First-principles data

crystal, symmetry, method, result
Ag2TlSb, P-6m2, PBEsol, logarithmic average phonon frequency ω_log 5.9 meV; defect-free London length λ_L 39 nm; ξ_clean 1083 nm; product λ⟨ω²⟩ of EPC constant and mean square phonon frequency 38 meV²
SrIrSi, P213, PBEsol, logarithmic average phonon frequency ω_log 4.9 meV; defect-free London length λ_L 96 nm; ξ_clean 13 nm; Fermi-surface variation of the superconducting energy gap Δ 11 %; product λ⟨ω²⟩ of EPC constant and mean square phonon frequency 344 meV²
Ca2CuH6, I4/mmm, PBEsol, logarithmic average phonon frequency ω_log 67.0 meV; defect-free London length λ_L 57 nm; ξ_clean 153 nm; Fermi-surface variation of the superconducting energy gap Δ 65 %; product λ⟨ω²⟩ of EPC constant and mean square phonon frequency 3785 meV²
MgIr2Al, Fm-3m, PBEsol, logarithmic average phonon frequency ω_log 17.3 meV; product λ⟨ω²⟩ of EPC constant and mean square phonon frequency 65 meV²
Li2CaAl, Fm-3m, PBEsol, logarithmic average phonon frequency ω_log 17.7 meV; defect-free London length λ_L 61 nm; ξ_clean 206 nm; Fermi-surface variation of the superconducting energy gap Δ 29 %; product λ⟨ω²⟩ of EPC constant and mean square phonon frequency 344 meV²
OsHg3, Pm-3m, PBEsol, logarithmic average phonon frequency ω_log 8.1 meV; product λ⟨ω²⟩ of EPC constant and mean square phonon frequency 13 meV²; thermodynamic critical magnetic field at 0 K 0 mT
Li2RhIn, F-43m, PBEsol, logarithmic average phonon frequency ω_log 13.4 meV; product λ⟨ω²⟩ of EPC constant and mean square phonon frequency 131 meV²
ZrGeSb, P4/nmm, PBEsol, logarithmic average phonon frequency ω_log 17.6 meV; product λ⟨ω²⟩ of EPC constant and mean square phonon frequency 118 meV²